Formula & Case & Theory & Remark & ⁶⁹Ga principal hyperfine coupling constant (smallest in magnitude) [MHz] & ⁶⁹Ga principal hyperfine coupling constant (second largest in magnitude) [MHz] & ⁶⁹Ga principal hyperfine coupling constant (largest in magnitude) [MHz] \\
\hline
wurtzite GaN & Ni in an interstitial position, charge +2, spin 1, about C3v symmetry, nucleus: Ga with 4 N at 1.94 to 1.99 Å, 3.79 Å from the atom with the most spin, mean of 3 alike & HSE06 & the isotropic part lacks core polarization & 0.90 & -0.94 & -1.40 \\